DFT results

| Formula | Case | Method | Remark | Quadrupole coupling C_Q of ¹⁷O [MHz] | Field-gradient asymmetry η |
|---|---|---|---|---|---|
| InGaZnO₄ (amorphous, low density, 4.75 g/cm³) | O atom (bonded to 1 Ga and 2 Zn; to 1 In, 1 Ga and 1 Zn without the defect; 3.16 Å from the defect) at an O vacancy holding one H (charge -1; as H on metal; the missing O was bonded to 2 In and 1 Ga; nearest metals Ga at 1.9 Å, In at 2.0 Å, In at 3.1 Å, Zn at 3.1 Å and In at 3.8 Å) | r2SCAN meta-GGA | such values missed their lab check; a learned potential made the glass; it may ionize in a larger cell; metals trap two of the electrons, and in HSE06 such forms are almost never as stable as charge +1 | 4.05 | 0.41 |